DFT results

We ran PBEsol on Ge2Ni3Si in P21/c and found that its bulk elastic modulus is 164 GPa. When Mn5Pt5Sb4 in I-4 is calculated with r2SCAN, the heat of formation is -0.42 eV atom⁻¹. When Ag14As in C2/m is calculated with r2SCAN, the heat of formation is 0.03 eV atom⁻¹. When Rb4Te5Zn in Ibam is calculated with r²SCAN+rVV10, the heat of formation is -0.89 eV atom⁻¹. We ran r2SCAN on the (31-2) surface plane of Ca4SSe4Sn in C2/m and found that its surface energy γ is 0.39 J/m^2. When the (111) surface plane of FLiOSr in Pnma is calculated with r2SCAN, the surface energy γ is 0.79 J/m^2. When N_O in scheelite-type lutetium vanadate in I41/a is calculated with r²SCAN, against HSE06's band edges, the classical barrier for nonradiative carrier capture is 0.39 eV and the E_peak of the acceptor emission is 1.19 eV. We ran the study of adsorption in HSE06+D4 (starting from r²SCAN's structures) on the (001) surface of Zr3In in Pmma and found that its H* adsorption energy ΔE_ads (hybrid DFT, HSE06+D4) is -0.35 eV. When MgRuB2 in Pnma is calculated with r2SCAN, the heat of formation is -0.23 eV atom⁻¹. We ran r2SCAN on the (011) surface of ZrWMn in Imma and found that its WF is 3.18 eV. We ran r²SCAN+rVV10 on AlCaGaTe4 in I-4 and found that its V/N is 33.2 Å³ per atom. When the (010) surface plane of AlB6Fe6 in Cmmm is calculated with RPBE, the adsorption energy of intact H2O (RPBE) is -0.32 eV. We ran r²SCAN+rVV10 on ordered Ga0.25Al0.75Sb in P-43m and found that its mass density is 4.56 g cm⁻³, its decomposition energy (negative if stable) is 2 meV/atom and its energy of cohesion is 3.41 eV atom⁻¹. When Ga11AlO18 in P3 is calculated with r²SCAN+rVV10, the V/N is 9.5 Å³ per atom. We ran r2SCAN on F12Sn3Ti in P-1 and found that its heat of formation is -2.90 eV atom⁻¹. When MnIn18Ga17As35Se in Pm is calculated with r²SCAN+rVV10, the shear modulus G is 35 GPa and the Young modulus is 88 GPa.